[HSE] Ga2AlB2P5 (space group R3m), ordered, space group R3m, 36% unlike pairs (remark: doubtful: it includes the strain energy of another functional's geometry): energy measured from that of the R3m ordering with an unlike-pair fraction of 14% = 5.263 meV per atom
[SevenNet-l3i5 (machine-learned potential)] Cd5SSeTe3 (space group R3m), R3m order with 21% unlike pairs: energy measured from that of the R3m ordering with an unlike-pair fraction of 14% = 0.990 meV per atom
[HSE] GaAl3BAs5 (space group R3m), ordered, space group R3m, 7% unlike pairs: energy measured from that of the R3m ordering with an unlike-pair fraction of 14% = 4.219 meV per atom
[GGA-PBEsol] Mg3Hg4Se7 (space group R3m), R3m order with 29% unlike pairs: energy measured from that of the R3m ordering with an unlike-pair fraction of 14% = 1.824 meV per atom
[r²SCAN] ordered In0.2Ga0.2Al0.6Sb (space group R3m), ordered, space group R3m, 29% unlike pairs: energy measured from that of the R3m ordering with an unlike-pair fraction of 14% = -0.730 meV per atom